First-principles data

Within PBEsol ΔSCF on r2SCAN+rVV10 geometries, a surface Mo atom (bonded to O and 10 Mo, and to C of the adsorbate; 1.0 Å below the adsorbate-free surface's top heavy atom) beside intact adsorbed CO on Mo(110), with half a layer of O in threefold hollows (2×1) (coverage 0.89 per nm²) is found to have an EB(Mo 3d5/2) (EF = 0, calibrated to one experimental line) of 228.00 eV and a Mo 3d5/2 core-level shift with respect to the substrate line of 0.10 eV.